DFT results

formula, system, functional, remark, ground-state Bader charge of Mo [e], "final-state Bader charge of Mo, including the core-hole charge [e]"
bare Mo(110), "surface Mo atom (bonded to 10 Mo, and to F and Ta of the adsorbate; level with the adsorbate-free surface's top heavy atom) beside intact adsorbed TaF5, coverage 0.89 per nm²", r2SCAN on r2SCAN+rVV10 geometries, "partly dissociated, with a bond stretched by over 18%", 0.03, -0.43